Simulation summary

With r²SCAN on HSE06 geometries, we obtain for the point defect N_i in HfZrO4 in Pc (polar orthorhombic phase, Hf and Zr in alternate (001) planes, charge 0, spin 1/2, about C1 symmetry, nucleus: O with 1 N at 1.34 Å, 2 Zr at 2.10 to 2.16 Å and 1 Hf at 2.74 Å, 1.34 Å from the atom with the most spin) a ¹⁷O nuclear quadrupole coupling e²Qq/h of -9.68 MHz and a spin density integrated over the atom's Voronoi cell of 0.183 electrons.

Calculations on an H atom (neighbours Zn at 1.56 Å (which has 3 O), In at 1.99 Å (3 O), In at 2.36 Å (5 O); nearest O at 2.53 and 2.54 Å) at an O vacancy holding one H (charge -1; as H on metal; the missing O was bonded to 3 In and 1 Zn; nearest metals In at 1.8 Å, In at 2.0 Å, Zn at 2.1 Å, In at 3.2 Å and In at 3.4 Å) in a-In-Zn-O (cation ratio In:Zn = 2:1) with LAK on r²SCAN geometries (remark: such values missed their lab check, which had only other elements; a learned potential made the glass; it may ionize in a larger cell; metals trap two of the electrons, and in HSE06 such forms are almost never as stable as charge +1; includes a lasting rearrangement of the glass) yield a C_Q(²H) of 0.064 MHz and a quadrupolar asymmetry of 0.60.

Calculations on a C atom (in C2H6N; bonded to 3 H and N; C-N 1.44 Å) of the adsorbed product of the step Ta(NMe2)5 → Ta(NMe2)4* + NMe2* on pristine ruthenium (0001) substrate (coverage 0.99 per nm²) with RPBE ΔSCF on r²SCAN+rVV10 geometries (remark: its lab check passed, but had no case like this; the product may have lower forms) yield a binding energy of the C 1s photoemission line (zero at the Fermi level, calibrated using one measured line) of 285.45 eV.

With DFT-HSE06, we obtain for the point defect V_In in InGaZnO4 in P2/m (Ga and Zn ordered in rows, charge -2, spin 1/2, on the In site with 6 O at a mean 2.19 Å, about Cs symmetry, nucleus: In with 6 O at 2.13 to 2.23 Å, 5.07 Å from the atom with the most spin, mean of 2 alike) (remark: the isotropic part lacks core polarization) a ¹¹⁵In isotropic hyperfine constant of -6.29 MHz and a ¹¹⁵In anisotropic HF coupling A_aniso (A∥ = A_iso + 2A_aniso) of 0.24 MHz.

Calculations on an O vacancy near the interface of amorphous Al2O3 on amorphous InGaZnO4 (0.7 Å into the amorphous InGaZnO4 from interface 2, at a site bonded to 1 Al + 1 Ga + 1 In, Fermi level at the VBM of amorphous InGaZnO4, against O2 molecules) with DFT-r2SCAN (remark: one site in one model; not checked against measurements) yield a formation energy (q = +1) of 4.04 eV and a formation energy (q = 0) of 5.04 eV.

With HSE06 on r²SCAN geometries, we obtain for an O vacancy holding one H (charge 0; as H on metal; the missing O was bonded to 2 In and 1 Ga; nearest metals In at 1.7 Å, In at 2.0 Å, Ga at 2.2 Å, Zn at 3.4 Å and Zn at 3.5 Å) in amorphous oxide with a metal composition of In:Ga:Zn = 1:3:2 (remark: not checked against measurements; a learned potential made the glass; this form is never the stable one in HSE06) a standard deviation σ of the entire In, Ga and H hyperfine pattern in ESR of 492.1 mT, a standard deviation of the complete electron paramagnetic resonance line shape from hyperfine coupling to all indium, gallium and hydrogen nuclei but the single largest contributor of 57.5 mT and a spin-density participation ratio normalised to a cell of about 170 atoms of 0.032.

Calculations on a freestanding (110) thin film (t = 1.2 nm) of CoAl in Pm-3m (6 atomic layers) with DFT-PBEsol (remark: not checked against measurements) yield a formation energy per atom relative to the parent bulk crystal at 0 K of 0.283 eV/atom and an excess energy normalized by the nominal surface area at 0 K of 2.41 J/m^2.

Calculations on a Zn atom (bonded to 3 O and 1 H; to 4 O without the defect; 1.78 Å from the defect) at an O vacancy holding two H (charge +2; as one H on metal and a hydroxyl; the missing O was bonded to 1 Ga and 3 Zn; nearest metals Ga at 1.7 Å, Zn at 2.0 Å, Zn at 2.1 Å, Zn at 2.4 Å and Ga at 3.3 Å) in amorphous oxide with a metal composition of In:Ga:Zn = 1:3:6 with HSE06 on r²SCAN geometries (remark: such values missed their lab check; a learned potential made the glass; includes a lasting rearrangement of the glass; the sign means little, as η is near 1) yield a ⁶⁷Zn C_Q of 29.0 MHz.

With HSE06 on r²SCAN geometries, we obtain for an In atom (neighbours O at 2.06, 2.07, 2.13, 2.14 and 2.24 Å; nearest metal In at 3.18 Å; 4.23 Å from the defect) at an O vacancy (charge +1; the missing O was bonded to 2 In and 1 Zn; nearest metals In at 1.5 Å, In at 2.5 Å, Zn at 2.7 Å, Ga at 3.2 Å and In at 3.5 Å) in amorphous oxide with a metal composition of In:Ga:Zn = 3:1:1 (remark: not checked against measurements; a learned potential made the glass; this method's Ga and In couplings were 30 to 70% too small in two measured radicals; the isotropic part lacks core polarization; this form is never the stable one in HSE06) an a_iso(¹¹⁵In) of 37.0 MHz, a ¹¹⁵In A-tensor principal value (smallest by absolute value) of 36.4 MHz, a middle eigenvalue of the In-115 hyperfine matrix (ordered by magnitude) of 36.6 MHz and a principal ¹¹⁵In hyperfine coupling constant of greatest magnitude of 38.0 MHz.

With r²SCAN+rVV10, we obtain for 12.5% Ce-substituted polar orthorhombic HfO2 (Pca21) with layer-by-layer dopant filling of adjacent cation planes normal to b (stress-free, Hf28Ce4O64 cell, uniform polarization reversal through the tetragonal structure) (remark: not checked against measurements) a switching barrier E_b of 57.4 meV per formula unit, a ΔE(reversed − initial), same dopant site occupancy of -0.2 meV per formula unit and a spontaneous polarization P_s (half the switched charge along c) of 48.1 μC/cm².

Calculations on Pca2₁ Hf0.5Zr0.5O2 with 3.12% Sr on cation sites, compensated by vacancies on 1.56% of O sites ((111) film at -2% biaxial strain, one quasi-random Zr16Hf15SrO63 cell, single domain, axis 1 the long one and 3 along the polarization as counted from fluorite) with DFT-r2SCAN (remark: not checked against measurements) yield a d33,f along the film normal of -4.44 pm/V.

With HSE06+rVV10 on r²SCAN+rVV10 geometries, we obtain for isolated Rh atom on substrate-free 1H-MoSe2 single layer with two side-by-side through-thickness Se divacancies (where it lands, in a periodic sheet of 77 atoms) an E_HOMO − E_vac (atom side) of -5.60 eV and an E_LUMO vs. vacuum level on the side with the atom of -4.74 eV.

Calculations on off-center B on the Ni site in Ni2Si in Pnma (the 4c Ni site whose nearest neighbor is Si at 2.32 Å) with LAK + defect scattering theory (remark: not checked against measurements) yield a Tr(Δρ_0)/(3c) (c → 0) of 21.9 μΩ cm per at.%.

With ωB97X-D3(BJ), we obtain for gaseous HfCl(OH)2 (name: chlorodihydroxohafnium) a Hirshfeld charge on Hf of 0.65 e, a Hirshfeld charge on Cl of -0.25 e, a Hirshfeld charge on each OH ligand of -0.20 e, an unpaired spin population on hafnium from Hirshfeld analysis of 0.95, an unpaired spin population on chlorine from Hirshfeld analysis of 0.02 and a Hirshfeld spin population on each OH ligand of 0.01.

Calculations on CHOH* dissociation to HCO* + H* at the (111) surface of nickel with RPBE//rev-vdW-DF2 yield an E_a from the adsorbed reactant of 0.79 eV.

With ωB97M-V//PBE0-D3(BJ), we obtain for the gas-phase reaction BEt3 + H2S → BEt2(SH) + C2H6 (remark: not checked against measurements; the barrier from the reactants' complex may be much higher) a ΔH‡ (298 K), one step, relative to separated reactants of 85.8 kJ/mol, a Δ‡G (one step, 298 K, 1 bar, from separated reactants) of 134 kJ/mol, a Δ‡G (one step, 500 K, 1 bar, from separated reactants) of 166 kJ/mol and a Δ‡G (one step, 700 K, 1 bar, from separated reactants) of 197 kJ/mol.